Simulation summary

1. Zn2Cd3SSe4 (Imm2), -0.75% biaxial strain in the (001) plane: PET-OMAD-S+D3(BJ) (machine-learned potential) volume 24.1 Å³/atom
2. trigonal BaFeSeO6 (P312): PBEsol+U volume 13.4 Å³/atom
3. tetragonal LuScTi4Co6 (I4/mmm), at 2.5 GPa: r2SCAN meta-GGA volume 14.1 Å³/atom
4. ZrAgInAl (Pmmm): HSE12s volume 19.4 Å³/atom
5. orthorhombic MnGaGe (Fmmm): HSE06 hybrid DFT (remark: doubtful) volume 17.3 Å³/atom
6. tetragonal YZrZnCd (I4/mmm): N12 volume 21.7 Å³/atom
7. YMoPb (P4/nmm): SevenNet-l3i5 (machine-learned potential) (remark: doubtful: it relaxed to a cell whose proportions differ from the given one's by over 8%) volume 24.2 Å³/atom
8. tetragonal LaCu4Zn2 (I4/mmm): DFT-LDA volume 14.5 Å³/atom
9. Ga2Al3N5 (R3m), -3.6% biaxial strain in the (0001) plane: PET-OMAD-S (machine-learned potential) volume 10.2 Å³/atom
10. monoclinic InGa2BN4 (Pm): MACE-MPA-0 (machine-learned potential) volume 11.0 Å³/atom
11. Ge3C (R-3m), +0.8% biaxial strain in the (0001) plane: HSE06 hybrid DFT volume 17.4 Å³/atom
12. HfPd2Zn (P63/mmc): DFT (PBEsol) volume 16.4 Å³/atom